When hafnium-site tin paired with hafnium-site scandium in monoclinic hafnium dioxide (charge 0, spin 1/2, about C1 symmetry, nucleus: Hf with 7 O at 2.03 to 2.21 Å, 2.14 Å from the atom with the most spin) is calculated with r2SCAN on HSE06 geometries, the Voronoi spin population of the atom is -0.014 electrons.
We ran PBEsol on HSE06 geometries on aluminum-site silicon paired with aluminum-site hafnium in sapphire (aluminium oxide) (charge -1, spin 1/2, about C3 symmetry, nucleus: Hf with 6 O at 1.99 to 2.22 Å, part of the defect, 2.66 Å from the atom with the most spin) (remark: this charge is never the stable one) and found that its Voronoi spin population of the atom is 0.051 electrons.
We ran DFT-HSE06 on silicon-site vanadium paired with silicon-site arsenic in 4H-carborundum (4H polytype, charge +1, spin 1/2, on the hexagonal site of Si and the quasi-cubic site of Si, about Cs symmetry, nucleus: Si with 4 C at 1.87 to 1.90 Å, 3.04 Å from the atom with the most spin) and found that its Voronoi spin population of the atom is 0.011 electrons, its spin-up minus spin-down s occupation in the atom's PAW sphere is 0.004 electrons and its net p-electron spin within the atom's projector augmented-wave sphere is 0.007 electrons.
We ran DFT-HSE06 on hafnium-site yttrium paired with hafnium-site lanthanum in zircon-type hafnium orthosilicate (charge 0, spin 1, about C1 symmetry, nucleus: La with 8 O at 2.29 to 2.48 Å, part of the defect, 4.84 Å from the atom with the most spin) (remark: the defect's images may have set the spin's place) and found that its Voronoi spin population of the atom is 0.017 electrons, its spin-up minus spin-down s occupation in the atom's PAW sphere is 0.002 electrons, its net p-electron spin within the atom's projector augmented-wave sphere is 0.018 electrons, its N$_d$↑ − N$_d$↓ in the atom's PAW sphere is -0.003 electrons and its f component of the site's PAW-sphere spin magnetisation is 0.002 electrons.
When germanium on a lattice site paired with gold on a lattice site in elemental silicon (charge +1, spin 1, about Cs symmetry, nucleus: Au with 3 Si at 2.43 Å and 1 Ge at 2.57 Å, part of the defect and with the most spin) is calculated with DFT-HSE06 (remark: the ground state is unsure), the Voronoi spin population of the atom is 0.345 electrons, the spin-up minus spin-down s occupation in the atom's PAW sphere is -0.007 electrons, the net p-electron spin within the atom's projector augmented-wave sphere is 0.172 electrons and the N$_d$↑ − N$_d$↓ in the atom's PAW sphere is 0.061 electrons.
We ran DD-PBE0 on HSE06 geometries on Hf on Si's site next to P on Si's site in β-Si3N4 (P63/m) (charge 0, spin 1/2, about C1 symmetry, nucleus: Si with 4 N at 1.72 to 1.78 Å, 2.88 Å from the atom with the most spin) (remark: this charge is never the stable one) and found that its Voronoi spin population of the atom is 0.147 electrons.
We ran DD-PBE0 on HSE06 geometries on hafnium-site tungsten in ordered Hf$_{0.5}$Zr$_{0.5}$O$_2$ (Pc) (polar orthorhombic phase, Hf and Zr in alternate (001) planes, charge 0, spin 1, about C1 symmetry, nucleus: Hf with 7 O at 2.03 to 2.26 Å, 3.5 Å from the atom with the most spin) and found that its Voronoi spin population of the atom is 0.004 electrons.
When gallium-site antimony in gallium(III) phosphide (charge -1, spin 1/2, about C3v symmetry, nucleus: P with 3 Ga at 2.33 to 2.34 Å, 2.99 Å from the atom with the most spin) is calculated with DD-PBE0 on HSE06 geometries, the Voronoi spin population of the atom is 0.123 electrons.
We ran PBEsol on HSE06 geometries on Ti on Zr's site next to a vacancy of O in monoclinic ZrO2 (P21/c) (charge 0, spin 1, on the O site with 3 Zr at a mean 2.09 Å, about C1 symmetry, nucleus: Zr with 6 O at 2.04 to 2.16 Å, 4.14 Å from the atom with the most spin) and found that its Voronoi spin population of the atom is 0.140 electrons.
We ran DD-PBE0 on HSE06 geometries on silicon-site palladium in zinc blende Si$_{0.5}$Ge$_{0.5}$ (an ordered alloy, charge +1, spin 1/2, about C3v symmetry, nucleus: Ge with 3 Si at 2.39 Å and 1 Pd at 2.43 Å, with the most spin) (remark: sensitive to the k-mesh) and found that its Voronoi spin population of the atom is 0.226 electrons.